Hf1 S6 Ti1 Zr1 [Cm, no. 8], 2D form, 1 layer
functional: r²SCAN+rVV10
computed E<sub>g</sub> (direct): 0.922 eV

Au<sub>4</sub>Cu<sub>5</sub>Zn intermetallic [C2/m], (010) face, 3.9 Å film
functional: BLYP
remark: doubtful: it includes the strain energy of another functional's geometry
surface formation energy: 0.9 J/m^2

Pb<sub>6</sub>Sn<sub>2</sub>Se<sub>2</sub>AsTe<sub>5</sub> [Cm], far pair
functional: MACE-MPA-0 (machine-learned potential)
defect–defect interaction energy (negative if attractive): -0.203 eV

SrMg<sub>2</sub>InSn intermetallic [I4mm], La substitutional on Sr, 1 in 9
functional: PBEsol
ΔE<sub>sub</sub>: 0.0 eV

ScAuZnAl intermetallic [F-43m], (110) face, 6.8 Å film
functional: PBEsol
average DOS within approximately ±0.2 eV of the Fermi level: 0.614 states/eV per atom

TiCo<sub>2</sub>NiSi<sub>5</sub> (titanium cobalt nickel silicide) [P3m1], neutral Si vacancy (site 5 of 5), 36-atom cell
functional: r2SCAN
average DOS within approximately ±0.4 eV of the Fermi level: 0.349 states/eV per atom

In<sub>2</sub>Ga<sub>2</sub>SnO<sub>8</sub> (indium gallium tin oxide) [P-1]
functional: evGW0@r²SCAN
computed largest energy gap near the Fermi level: 3.394 eV
computed electronic gap between occupied and empty levels: 3.394 eV

ordered Zr<sub>0.2</sub>Ti<sub>0.8</sub>N [I4/m], P substitutional on N (next to 5 Ti and 1 Zr), 1 in 15
functional: rSCAN
remark: doubtful: it includes the strain energy of another functional's geometry
ΔE<sub>sub</sub>: 3.7 eV

CePd2Si2, (100) film, about 8 Å thick, with Ca for the outermost Ce
functional: r2SCAN
remark: doubtful
work function Φ: 4.1 eV

Na<sub>2</sub>UTeO<sub>7</sub> [Ama2]
functional: PBEsol
length of lattice vector a: 7.562 angstrom
cell parameter along the b axis: 10.38 angstrom
cell length c: 7.575 angstrom

Li5NbO5 [C2/c], neutral Nb vacancy, 44-atom cell
functional: r²SCAN+D3(BJ)
total spin moment per cell: 3 μ_B
largest atomic spin magnetic moment: 0.727 μ_B

CdZn2Te3 [Cc]
functional: r²SCAN+D3(BJ)-ATM
computed largest energy gap near the Fermi level: 1.524 eV
computed electronic gap between occupied and empty levels: 1.524 eV